Computed values

DFT-r2SCAN run on Zr₂Ga (space group I4/mcm, no. 140), neutral O in an interstitial position (Oᵢ), cell size N_atoms = 24 finished: average DOS within approximately ±0.4 eV of the Fermi level = 0.787 states/eV per atom
DFT (LDA) run on TaMoS₂Se₂ (space group P3m1, no. 156) (remark: doubtful) finished: average DOS within approximately ±0.4 eV of the Fermi level = 0.358 states/eV per atom
DFT-PBE run on Heusler TiFe₂Sn finished: average DOS within approximately ±0.4 eV of the Fermi level = 0.366 states/eV per atom
DFT-PBE run on Ti₄NiAl₁₁ (space group P4mm, no. 99) finished: average DOS within approximately ±0.4 eV of the Fermi level = 0.521 states/eV per atom, degree of spin polarisation around EF = -2.43 %, maximum local spin moment = 0.318 Bohr magnetons
DFT-PBEsol run on In (space group Im3̄m, no. 229), substitutional Ag dopant (AgIn), 1 out of 32 (remark: doubtful) finished: average DOS within approximately ±0.4 eV of the Fermi level = 0.475 states/eV per atom
DFT-PBEsol run on MgScB₄ (space group Pmmm, no. 47), neutral B vacancy defect (VB) (site 2 of 2), cell size N_atoms = 24 finished: average DOS within approximately ±0.4 eV of the Fermi level = 0.260 states/eV per atom
DFT-PBE run on Ta3CN2 (space group Cm), P substituting for N (site 1 of 2), 1 in 12 finished: average DOS within approximately ±0.4 eV of the Fermi level = 0.419 states/eV per atom
DFT-PBEsol run on HfZrNbN3 (space group C2) finished: average DOS within approximately ±0.4 eV of the Fermi level = 0.339 states/eV per atom